Simulation summary

formula & symmetry & theory & electronic DOS at the Fermi energy [per eV per atom] \\
\hline
YIn$_{2}$ intermetallic & P6/mmm, #191 & r2SCAN & 0.45 \\
SrPd2In2 & P4/nmm & r2SCAN & 0.48 \\
bismuth indium telluride (Bi$_{2}$InTe$_{4}$) & R$\bar{3}$m, #166 & r2SCAN+rVV10 & 0.47 \\
tantalum gold carbide (Ta$_{2}$AuC) & P6$_{3}$/mmc, #194 & r2SCAN & 0.48 \\
tungsten nickel phosphide (WNiP$_{2}$) & P6$_{3}$/mmc, #194 & r2SCAN & 0.24 \\
yttrium tantalum carbide (YTa$_{3}$C$_{4}$) & Cmmm, #65 & r2SCAN & 0.27 \\
silver copper manganese oxide (AgCu$_{3}$Mn$_{4}$O$_{12}$) & Im$\bar{3}$, #204 & r2SCAN+U & 0.46 \\
barium gold zinc silicide (Ba$_{2}$Au$_{4}$ZnSi$_{3}$) & P$\bar{4}$m2, #115 & r2SCAN & 0.37 \\
CoFeIr$_{2}$Mg$_{2}$Ta$_{2}$ & P$\bar{4}$m2, #115 & r2SCAN & 0.40 \\
TiTaPt2 & P4/mmm & r2SCAN & 0.55 \\
Al$_{3}$Ir$_{2}$NiScZr$_{2}$ & Amm2, #38 & r2SCAN & 0.58 \\
In$_{2}$MgPdPt$_{2}$Zr$_{3}$ & Amm2, #38 & r2SCAN & 0.42 \\